Cs2HgFeC6N6 (space group Fm-3m, no. 225) by r2SCAN+rVV10 => shear modulus 4 GPa, Young's modulus 12 GPa
ZnPt2V (space group I4/mmm, no. 139) by DFT-r2SCAN => shear modulus 84 GPa, Young's modulus 221 GPa
MnMoAs2 (space group P63/mmc, no. 194) by DFT-r2SCAN => shear modulus 60 GPa, Young's modulus 152 GPa
orthorhombic Cu2BaSe2 by DFT-r2SCAN => shear modulus 31 GPa, Young's modulus 79 GPa
RbCrTi3O8 (space group P1) by r2SCAN+rVV10 => shear modulus 36 GPa, Young's modulus 91 GPa
Co2O5P (space group Imma, no. 74) by r2SCAN+U => shear modulus 71 GPa, Young's modulus 186 GPa
TiMgN2 (space group R-3m, no. 166) by DFT-PBE => shear modulus 153 GPa, Young's modulus 366 GPa
Cd3AuPt2 (space group P4/mmm, no. 123) by DFT-r2SCAN => shear modulus 37 GPa, Young's modulus 101 GPa
BaMg3TiN4 (space group Cm) by DFT-r2SCAN => shear modulus 70 GPa, Young's modulus 174 GPa
Hf5Re4Cu (space group P4/nmm) by DFT-r2SCAN => shear modulus 78 GPa, Young's modulus 207 GPa
AuEuGe (space group P63/mmc, no. 194) by DFT-r2SCAN => shear modulus 30 GPa, Young's modulus 78 GPa
ReB2-type MnB2, no spin by DFT-PBE => shear modulus 235 GPa, Young's modulus 553 GPa
SnAgBa (space group P63/mmc, no. 194), no spin by DFT-r2SCAN => shear modulus 15 GPa, Young's modulus 40 GPa
BeNiYbSi2 (space group I-4m2, no. 119) by DFT-r2SCAN => shear modulus 77 GPa, Young's modulus 189 GPa
MgLu3C (space group Pm-3m, no. 221) by DFT-r2SCAN => shear modulus 58 GPa, Young's modulus 140 GPa
AlMg2B2 (space group R-3m, no. 166) by DFT-r2SCAN => shear modulus 67 GPa, Young's modulus 163 GPa
K3NaP6 (space group F222) by r2SCAN+rVV10 => shear modulus 11 GPa, Young's modulus 29 GPa
full-Heusler TiCo2Si by DFT-r2SCAN => shear modulus 117 GPa, Young's modulus 298 GPa
CsPb2InO6 (space group Immm) by r2SCAN+rVV10 => shear modulus 20 GPa, Young's modulus 52 GPa
SnHgAg2Te4 (space group I-4, no. 82) by r2SCAN+rVV10 => shear modulus 13 GPa, Young's modulus 35 GPa
CuYbP (space group I41md, no. 109) by DFT-r2SCAN => shear modulus 60 GPa, Young's modulus 149 GPa
Pt2ScGe (space group P63/mmc, no. 194) by DFT-r2SCAN => shear modulus 65.5 GPa, Young's modulus 174 GPa
In3PdNi2Th3 (space group P-62m, no. 189), no spin by DFT-r2SCAN => shear modulus 39 GPa, Young's modulus 105 GPa
RuNiLaP2 (space group I-4m2, no. 119) by DFT-r2SCAN => shear modulus 43 GPa, Young's modulus 115 GPa
Co3Na3Ge2O10 (space group Cm, no. 8), no spin by DFT-r2SCAN => shear modulus 58 GPa, Young's modulus 150 GPa
Hf2Pt3 (space group I4/mmm) by DFT-r2SCAN => shear modulus 69.2 GPa, Young's modulus 186 GPa
AlLiO2 (space group C2/m, no. 12) by DFT-r2SCAN => shear modulus 142.8 GPa, Young's modulus 336 GPa
Ta5As4 (space group I4/m, no. 87) by DFT-r2SCAN => shear modulus 80 GPa, Young's modulus 200 GPa
IrNbGe (space group Pnma, no. 62) by DFT-r2SCAN => shear modulus 103 GPa, Young's modulus 269 GPa
Ag2BaP4 (space group Fddd, no. 70) by DFT-r2SCAN => shear modulus 9 GPa, Young's modulus 26 GPa
TaZrScB6 (space group P6mm, no. 183) by DFT-r2SCAN => shear modulus 233 GPa, Young's modulus 532 GPa
MoRb2Se4 (space group Pnma, no. 62) by r2SCAN+rVV10 => shear modulus 10 GPa, Young's modulus 24 GPa